Calculations on Sr<sub>6</sub>Bi<sub>3</sub>IBr<sub>2</sub> (C2/m, monoclinic) (biaxially strained by +3% in the (001) plane) with DFT-r2SCAN (remark: without LO-TO splitting) yield a highest optical phonon frequency at Γ of 128 cm⁻¹.
With DFT-r2SCAN, we obtain for Cd<sub>3</sub>S<sub>2</sub>Se (Immm, orthorhombic) (1.5 GPa) (remark: without LO-TO splitting) a highest optical phonon frequency at Γ of 250 cm⁻¹.